Simulation summary

At the a learned potential level, Co4Ni4Pd (space group I4/mmm) (pair: Co Ni) shows a lowest energy to swap two atoms with a machine-learned force field (MLFF-optimized cells, not reoptimized by DFT) of 0.06 eV and a machine-learned potential energy difference, lowest competing ordering minus the given structure, in cells relaxed by that potential and not by DFT (smallest cells, or any size if clearly below that structure) of 2 meV/atom.

According to a learned potential, LiGa2Ge2 (space group I-42d) (pair: Ga Ge) has a lowest energy to swap two atoms with a machine-learned force field (MLFF-optimized cells, not reoptimized by DFT) of 0.06 eV and a machine-learned potential energy difference, lowest competing ordering minus the given structure, in cells relaxed by that potential and not by DFT (smallest cells, or any size if clearly below that structure) of 5 meV/atom.

At the a learned potential level, Ni9In7Ga2 (space group P6/mmm) (pair: Ga In) shows a lowest energy to swap two atoms with a machine-learned force field (MLFF-optimized cells, not reoptimized by DFT) of -0.09 eV and a machine-learned potential energy difference, lowest competing ordering minus the given structure, in cells relaxed by that potential and not by DFT (smallest cells, or any size if clearly below that structure) of -25 meV/atom.

At the a learned potential level, Ni2Cu8Al (space group I4/mmm) (pair: Cu Ni) shows a lowest energy to swap two atoms with a machine-learned force field (MLFF-optimized cells, not reoptimized by DFT) of 0.49 eV and a machine-learned potential energy difference, lowest competing ordering minus the given structure, in cells relaxed by that potential and not by DFT (smallest cells, or any size if clearly below that structure) of 46 meV/atom.

According to a learned potential, Ti4AlSiN2 (space group Pmmn) (pair: Al Si) has a lowest energy to swap two atoms with a machine-learned force field (MLFF-optimized cells, not reoptimized by DFT) of -0.01 eV and a machine-learned potential energy difference, lowest competing ordering minus the given structure, in cells relaxed by that potential and not by DFT (smallest cells, or any size if clearly below that structure) of -4 meV/atom.

At the a learned potential level, Ag2CuAsS4 (space group I-42m) (pair: Ag Cu) shows a lowest energy to swap two atoms with a machine-learned force field (MLFF-optimized cells, not reoptimized by DFT) of -0.04 eV and a machine-learned potential energy difference, lowest competing ordering minus the given structure, in cells relaxed by that potential and not by DFT (smallest cells, or any size if clearly below that structure) of -34 meV/atom.

According to a learned potential, ScZr2N3 (space group P-3m1) (pair: Sc Zr) has a lowest energy to swap two atoms with a machine-learned force field (MLFF-optimized cells, not reoptimized by DFT) of -0.25 eV and a machine-learned potential energy difference, lowest competing ordering minus the given structure, in cells relaxed by that potential and not by DFT (smallest cells, or any size if clearly below that structure) of -15 meV/atom.

At the a learned potential level, BeCdAs4 (space group F222) (pair: Be Cd) shows a lowest energy to swap two atoms with a machine-learned force field (MLFF-optimized cells, not reoptimized by DFT) of 0.73 eV and a machine-learned potential energy difference, lowest competing ordering minus the given structure, in cells relaxed by that potential and not by DFT (smallest cells, or any size if clearly below that structure) of 14 meV/atom.

According to a learned potential, Cs2Tl2PdSn2Te9 (space group Fmmm) (pair: Cs Tl) has a lowest energy to swap two atoms with a machine-learned force field (MLFF-optimized cells, not reoptimized by DFT) of 0.19 eV and a machine-learned potential energy difference, lowest competing ordering minus the given structure, in cells relaxed by that potential and not by DFT (smallest cells, or any size if clearly below that structure) of 14 meV/atom.

At the a learned potential level, Zr2MnCo4SnSb2 (space group P3m1) (pair: Sb Sn) shows a lowest energy to swap two atoms with a machine-learned force field (MLFF-optimized cells, not reoptimized by DFT) of 0.11 eV and a machine-learned potential energy difference, lowest competing ordering minus the given structure, in cells relaxed by that potential and not by DFT (smallest cells, or any size if clearly below that structure) of 15 meV/atom.

At the a learned potential level, TcAlGe (space group P4/nmm) (pair: Al Ge) shows a lowest energy to swap two atoms with a machine-learned force field (MLFF-optimized cells, not reoptimized by DFT) of 0.00 eV and a machine-learned potential energy difference, lowest competing ordering minus the given structure, in cells relaxed by that potential and not by DFT (smallest cells, or any size if clearly below that structure) of -31 meV/atom.

According to a learned potential, Mg8Cu2AgIn3 (space group P4/mmm) (pair: In Mg) has a lowest energy to swap two atoms with a machine-learned force field (MLFF-optimized cells, not reoptimized by DFT) of -0.03 eV and a machine-learned potential energy difference, lowest competing ordering minus the given structure, in cells relaxed by that potential and not by DFT (smallest cells, or any size if clearly below that structure) of 0.0 meV/atom.